Simulation summary

When a Zn atom (bonded to 4 O; to 5 O without the defect; 2.53 Å from the defect) at an O vacancy (charge +2; the missing O was bonded to 1 In, 1 Ga and 1 Zn; nearest metals Ga at 2.1 Å, In at 2.5 Å, Zn at 2.5 Å, In at 3.3 Å and Ga at 3.4 Å) in low-density non-crystalline InGaZnO₄ (mass density 4.75 g/cm³) is calculated with r2SCAN (remark: such values missed their lab check; a learned potential made the glass), the C_Q(⁶⁷Zn) is -16.1 MHz and the EFG tensor asymmetry is 0.31.

We ran r2SCAN on a Zn atom (bonded to 4 O; 3.62 Å from the defect) at an O vacancy (charge 0; the missing O was bonded to 1 In and 2 Ga; nearest metals In at 1.5 Å, Ga at 1.7 Å, Ga at 2.8 Å, Zn at 3.2 Å and Zn at 3.3 Å) in non-crystalline In–Ga–Zn oxide with [In]:[Ga]:[Zn] = 2:1:1 (remark: such values missed their lab check; a learned potential made the glass) and found that its C_Q(⁶⁷Zn) is -22.6 MHz and its EFG tensor asymmetry is 0.74.